Simulation summary

With r2SCAN+rVV10, we obtain for the reaction O-Hf(NEtMe)3* → O-Hf(NEtMe)(NMeCHMe)* + HNEtMe (hydrogen transfer between ligands; following O-H* + Hf(NEtMe)4 → O-Hf(NEtMe)3* + HNEtMe; the grafted Hf is bonded to two O of the surface) on hydroxylated monoclinic-phase HfO$_2$ ($\bar{1}$11), OH site density 2.3 per nm² terminal plus 2.3 per nm² bridging (slab model with a 1.31 nm² lateral cell) (remark: not checked against measurements) a reaction energy ΔE$_r$ to the isolated products of 2.33 eV, a best-site reaction energy, products separated of 2.21 eV, an E$_{rxn}$, adsorbed final state, no desorption of 1.12 eV and a desorption energy of the volatile product of 1.21 eV.

Calculations on the aqueous conversion of [Bi(NH2OH)(H2O)7]³⁺ (dodecahedral, singlet, ligand bound by 1 O on N, protonated at amine N) to [Bi(NH2OH)(H2O)8]³⁺ (capped square antiprismatic, singlet, ligand bound by 1 amine N, protonated at O on N) (balanced by liquid water; ligand, in any protonation state: hydroxylamine) with ωB97M-V/SMD//B3LYP-D4 with 12 explicit outer waters and a learned potential's vibrations (remark: not checked against measurements; unsure by about 10 kJ/mol) yield a standard Gibbs energy change (ΔG°, 25 °C) of 18.0 kJ/mol.